Computed values

| Compound | Symmetry | Functional | Remark | Result |
|---|---|---|---|---|
| Ba3Ga4O9 | P-1 | r2SCAN | - | energy liberated by reaction with solid H2O 0.47 eV per molecule; first-step gravimetric water uptake from ice, relative to the starting solid 2.2 % |
| LaCrO4 | P2_1/c | r2SCAN+U | - | energy liberated by reaction with solid H2O 0.45 eV per molecule |
| MgZr2O5 | Cmcm | r2SCAN | the crystal is unstable | energy liberated by reaction with solid H2O 0.71 eV per molecule |
| Sr2La2O5 | Cmce | r2SCAN | the crystal is unstable | energy liberated by reaction with solid H2O 1.05 eV per molecule |